Simulation summary

| Formula | Symmetry | Functional | Result | experiment |
|---|---|---|---|---|
| K2TlBiF6 | R3 | r2SCAN shifted to the HSE06 gap + spin-orbit coupling | RI (long-wavelength limit) 1.64; ion-clamped dielectric constant 2.67; 589 nm refractive index 1.67; double refraction at long wavelengths 0.010; optical anisotropy Δn (589 nm) 0.011; reciprocal dispersive power 28 | - |
| Cs1 N2 Na1 O6 | C2/c, #15 | r2SCAN shifted to the HSE06 gap | RI (long-wavelength limit) 1.55; ion-clamped dielectric constant 2.41; 589 nm refractive index 1.57; double refraction at long wavelengths 0.200; optical anisotropy Δn (589 nm) 0.214; reciprocal dispersive power 44 | - |
| Ca1 Mn1 O12 Sr3 Ti3 | Pma2, #28 | r2SCAN+U shifted to the HSE06 gap | RI (long-wavelength limit) 2.28; ion-clamped dielectric constant 5.20; 589 nm refractive index 2.40; double refraction at long wavelengths 0.033; optical anisotropy Δn (589 nm) 0.068; optical absorption edge at 1 μm⁻¹ (direct transitions only) 2.81 eV | - |
| Li1 Mn1 O12 P4 | P1, #1 | r2SCAN+U shifted to the HSE06 gap | RI (long-wavelength limit) 1.60; ion-clamped dielectric constant 2.55; 589 nm refractive index 1.62; double refraction at long wavelengths 0.090; optical anisotropy Δn (589 nm) 0.108; reciprocal dispersive power 39 | - |
| iron(III) fluoride | P6/mmm, #191 | r2SCAN+U shifted to the HSE06 gap | RI (long-wavelength limit) 1.49; ion-clamped dielectric constant 2.23; 589 nm refractive index 1.51; double refraction at long wavelengths 0.018; optical anisotropy Δn (589 nm) 0.020; reciprocal dispersive power 31 | FeF3 (rhombohedral, R-3c): refractive index 1.54 (single crystal, at 525 nm) |
| Ba3CeMgS6 | R-3c | r2SCAN+rVV10 shifted to the HSE06 gap | RI (long-wavelength limit) 2.38; ion-clamped dielectric constant 5.67; 589 nm refractive index 2.71; double refraction at long wavelengths 0.135; optical anisotropy Δn (589 nm) 0.302; optical absorption edge at 1 μm⁻¹ (direct transitions only) 2.21 eV | - |
| Sr2BiIn3O8 | R3m | r2SCAN shifted to the HSE06 gap | RI (long-wavelength limit) 2.01; ion-clamped dielectric constant 4.04; 589 nm refractive index 2.08; double refraction at long wavelengths 0.039; optical anisotropy Δn (589 nm) 0.032; reciprocal dispersive power 18 | - |
| Ce1 Cl5 Li1 | C2/c, #15 | r2SCAN+rVV10 shifted to the HSE06 gap | RI (long-wavelength limit) 1.83; ion-clamped dielectric constant 3.36; 589 nm refractive index 1.94; double refraction at long wavelengths 0.092; optical anisotropy Δn (589 nm) 0.117; reciprocal dispersive power 8.3 | - |
| F6 Mn1 Tl1 | P-1, #2 | r2SCAN+U shifted to the HSE06 gap | RI (long-wavelength limit) 1.64; ion-clamped dielectric constant 2.68; 589 nm refractive index 1.67; double refraction at long wavelengths 0.090; optical anisotropy Δn (589 nm) 0.103; reciprocal dispersive power 27 | - |
| La3BiTe3 | R-3 | r2SCAN+rVV10 shifted to the HSE06 gap | RI (long-wavelength limit) 3.36; ion-clamped dielectric constant 11.3; 589 nm refractive index 3.28; double refraction at long wavelengths 0.163; optical anisotropy Δn (589 nm) 0.008; optical absorption edge at 1 μm⁻¹ (direct transitions only) 0.96 eV | - |
| Cs2 Li2 Pa1 S4 | C2/m, #12 | r2SCAN+rVV10 shifted to the HSE06 gap | RI (long-wavelength limit) 2.05; ion-clamped dielectric constant 4.21; 589 nm refractive index 2.14; double refraction at long wavelengths 0.068; optical anisotropy Δn (589 nm) 0.110; optical absorption edge at 1 μm⁻¹ (direct transitions only) 2.45 eV | - |
| C4H12N10O8 | P-1 | r2SCAN+rVV10 shifted to the HSE06 gap | RI (long-wavelength limit) 1.88; ion-clamped dielectric constant 3.55; 589 nm refractive index 2.12; double refraction at long wavelengths 0.759; optical anisotropy Δn (589 nm) 1.247; optical absorption edge at 1 μm⁻¹ (direct transitions only) 2.72 eV | - |
| Cl4 Cs2 I2 Pu1 | C2/m, #12 | r2SCAN+rVV10 shifted to the HSE06 gap | RI (long-wavelength limit) 1.89; ion-clamped dielectric constant 3.59; 589 nm refractive index 2.04; double refraction at long wavelengths 0.140; optical anisotropy Δn (589 nm) 0.239; optical absorption edge at 1 μm⁻¹ (direct transitions only) 2.04 eV | - |
| Cl6 Hg1 Mo1 | P-1, #2 | r2SCAN+U+rVV10 shifted to the HSE06 gap | RI (long-wavelength limit) 2.15; ion-clamped dielectric constant 4.63; 589 nm refractive index 2.39; double refraction at long wavelengths 0.249; optical anisotropy Δn (589 nm) 0.503; optical absorption edge at 1 μm⁻¹ (direct transitions only) 1.76 eV | - |
| O3 Pd2 Rb1 | R-3m, #166 | r2SCAN shifted to the HSE06 gap | RI (long-wavelength limit) 2.27; ion-clamped dielectric constant 5.17; 589 nm refractive index 2.56; double refraction at long wavelengths 0.447; optical anisotropy Δn (589 nm) 0.686; optical absorption edge at 1 μm⁻¹ (direct transitions only) 2.15 eV | - |
| Ba3 Ir1 O6 | C2/m, #12 | r2SCAN shifted to the HSE06 gap | RI (long-wavelength limit) 2.27; ion-clamped dielectric constant 5.14; 589 nm refractive index 2.57; double refraction at long wavelengths 0.070; optical anisotropy Δn (589 nm) 0.188; optical absorption edge at 1 μm⁻¹ (direct transitions only) 2.33 eV | - |
| Mo1 Na3 O6 Sc2 | C2/m, #12 | r2SCAN+U shifted to the HSE06 gap | RI (long-wavelength limit) 1.98; ion-clamped dielectric constant 3.94; 589 nm refractive index 2.04; double refraction at long wavelengths 0.143; optical anisotropy Δn (589 nm) 0.165; reciprocal dispersive power 24 | - |
| As4 Ba2 In2 Sr1 | C2/m, #12 | r2SCAN+rVV10 shifted to the HSE06 gap | RI (long-wavelength limit) 3.28; ion-clamped dielectric constant 10.7; 589 nm refractive index 3.70; double refraction at long wavelengths 0.364; optical anisotropy Δn (589 nm) 0.273; optical absorption edge at 1 μm⁻¹ (direct transitions only) 0.94 eV | - |
| O2 Se2 Sn1 Sr2 | C2/m, #12 | r2SCAN shifted to the HSE06 gap | RI (long-wavelength limit) 2.29; ion-clamped dielectric constant 5.24; 589 nm refractive index 2.42; double refraction at long wavelengths 0.252; optical anisotropy Δn (589 nm) 0.334; reciprocal dispersive power 12 | - |
| Ca1 F6 Na2 Pb1 | R3, #146 | r2SCAN shifted to the HSE06 gap + spin-orbit coupling | RI (long-wavelength limit) 1.55; ion-clamped dielectric constant 2.39; 589 nm refractive index 1.56; double refraction at long wavelengths 0.006; optical anisotropy Δn (589 nm) 0.006; reciprocal dispersive power 40 | - |
| Ag3 F12 Li4 Sr1 | Im-3, #204 | r2SCAN shifted to the HSE06 gap | RI (long-wavelength limit) 1.66; ion-clamped dielectric constant 2.76; 589 nm refractive index 1.70; reciprocal dispersive power 25; optical absorption edge at 1 μm⁻¹ (direct transitions only) 3.68 eV; theoretical offset of the absorption onset above the band gap 0.53 eV | - |
| As2 Cs2 O9 U1 | Pmmn, #59 | r2SCAN shifted to the HSE06 gap | RI (long-wavelength limit) 1.67; ion-clamped dielectric constant 2.79; 589 nm refractive index 1.69; double refraction at long wavelengths 0.074; optical anisotropy Δn (589 nm) 0.072; reciprocal dispersive power 49 | - |
| Sr2CaPbS4 | P2/m | r2SCAN shifted to the HSE06 gap + spin-orbit coupling | RI (long-wavelength limit) 2.39; ion-clamped dielectric constant 5.71; 589 nm refractive index 2.55; double refraction at long wavelengths 0.028; optical anisotropy Δn (589 nm) 0.041; reciprocal dispersive power 10 | - |
| beta-bismuth niobate | - | r2SCAN shifted to the HSE06 gap | RI (long-wavelength limit) 2.33; ion-clamped dielectric constant 5.45; 589 nm refractive index 2.42; double refraction at long wavelengths 0.068; optical anisotropy Δn (589 nm) 0.074; reciprocal dispersive power 21 | - |